Simulation summary

r2SCAN+rVV10 predicts that Si0.5Ge0.5(100)-(2×1), with one H on each dimer atom, after adsorbing 0.8 HF per nm² (1.23 nm² cell) (remark: a rebuilt layer, which a real surface needn't reach; one random arrangement of the alloy; this method missed its lab check on level shifts) has a highest occupied energy level in the top half of the slab with respect to vacuum of -5.12 eV and a lowest empty level of the top half of the slab, measured from vacuum of -3.62 eV.
r2SCAN+rVV10 predicts that hydroxylated bixbyite In2O3(111) with a bridging OH coverage of 3.4 per nm², in which 1.1 OH per nm² have been replaced by F (1.78 nm² cell) has a highest occupied energy level in the top half of the slab with respect to vacuum of -6.27 eV and a lowest empty level of the top half of the slab, measured from vacuum of -4.50 eV.
HSE06//r2SCAN+rVV10 predicts that H-terminated Si(100)-(2×1), one H per dimer atom, after substituting I for 6.8 H per nm² (1.18 nm² cell) (remark: r2SCAN+rVV10 missed its lab check on level shifts) has a highest occupied energy level in the top half of the slab with respect to vacuum of -5.81 eV and a lowest empty level of the top half of the slab, measured from vacuum of -4.21 eV.
r2SCAN+rVV10 predicts that GaN(0001), with OH on three in four of the top Ga atoms and H2O on the rest, after adsorbing 5.7 HF per nm² (1.05 nm² cell) (remark: a rebuilt layer, which a real surface needn't reach; the polar slab has an unscreened field; the starting surface has a lower form) has a highest occupied energy level in the top half of the slab with respect to vacuum of -7.06 eV and a lowest empty level of the top half of the slab, measured from vacuum of -3.50 eV.
HSE06//r2SCAN+rVV10 gives MgO(100) (initially clean) + 0.7 HF(ads) per nm² (1.41 nm² cell) a highest occupied energy level in the top half of the slab with respect to vacuum of -6.66 eV and a lowest empty level of the top half of the slab, measured from vacuum of -1.24 eV.
HSE06//r2SCAN+rVV10 predicts that the clean p(2×2)-reconstructed Ge(100) surface with asymmetric (buckled) dimers after uptake of 1.6 O atoms/nm² (1.28 nm² cell) (remark: a rebuilt layer, which a real surface needn't reach; r2SCAN+rVV10 missed its lab check on level shifts) has a highest occupied energy level in the top half of the slab with respect to vacuum of -5.34 eV and a lowest empty level of the top half of the slab, measured from vacuum of -4.35 eV.
HSE06//r2SCAN+rVV10 predicts that β-Si3N4(0001) with 6.0 OH and 6.0 NH per nm², after replacing 0.7 OH per nm² by F (1.50 nm² cell) (remark: the starting surface has a lower form) has a highest occupied energy level in the top half of the slab with respect to vacuum of -7.39 eV and a lowest empty level of the top half of the slab, measured from vacuum of -1.24 eV.
HSE06//r2SCAN+rVV10 gives a clean InP(110) slab (1.47 nm² cell) a highest occupied energy level in the top half of the slab with respect to vacuum of -5.60 eV and a lowest empty level of the top half of the slab, measured from vacuum of -3.83 eV.
r2SCAN+rVV10 gives monoclinic HfO2(-111) bearing 2.3 terminal and 2.3 bridging OH groups per nm², after uptake of 6.1 HCl per nm² (1.31 nm² cell) a highest occupied energy level in the top half of the slab with respect to vacuum of -7.93 eV and a lowest empty level of the top half of the slab, measured from vacuum of -3.51 eV.
r2SCAN+rVV10 predicts that wurtzite ZnO(0001), hydroxylated at 5.6 bridging OH per nm², with Br substituted for 3.7 OH per nm² (1.08 nm² cell) (remark: the polar slab has an unscreened field) has a highest occupied energy level in the top half of the slab with respect to vacuum of -6.61 eV and a lowest empty level of the top half of the slab, measured from vacuum of -4.88 eV.
r2SCAN+rVV10 predicts that a rearranged fluorinated (-111)-oriented monoclinic ZrO2 surface with F, after adsorption of 1.5 × 10¹⁴ HF molecules/cm² (1.33 nm² cell) has a highest occupied energy level in the top half of the slab with respect to vacuum of -9.45 eV and a lowest empty level of the top half of the slab, measured from vacuum of -4.39 eV.
HSE06//r2SCAN+rVV10 predicts that the (010) surface of β-Ga2O3, hydroxylated with 5.8 terminal and 5.8 bridging OH groups per nm², following adsorption of 5.8 HCl per nm² (1.37 nm² cell) (remark: a rebuilt layer, which a real surface needn't reach) has a highest occupied energy level in the top half of the slab with respect to vacuum of -7.85 eV and a lowest empty level of the top half of the slab, measured from vacuum of -3.28 eV.